{"compound": "Co6OF11", "space_group": "Amm2", "method": "r2SCAN+U", "swelling on filling with Li [%]": 5.4, "mean voltage on filling with Li [V]": 2.96, "mean binding energy of Li in the voids [eV per atom]": 2.96, "energy above rivals once filled with Li [meV per atom]": 64, "mean voltage of filling it with Li [V]": 2.96}
{"compound": "NiTiF6", "space_group": "R-3", "method": "r2SCAN+U", "swelling on filling with Li [%]": 2.5, "mean voltage on filling with Li [V]": 2.63, "mean binding energy of Li in the voids [eV per atom]": 2.63, "Li atoms taken up per formula unit": 1, "energy above rivals once filled with Li [meV per atom]": 53}